First-principles data

When the gas-phase abstraction MoH2Cp2 + OH → MoHCp2 + H2O is calculated with ωB97X-D3(BJ), the doublet TS entropy relative to isolated reactants (T = 298 K, p = 1 bar) is -123.2 J/(mol K) and the ZPE contribution to ΔH‡ relative to the separated reactants on the doublet surface is 5.4 kJ mol⁻¹.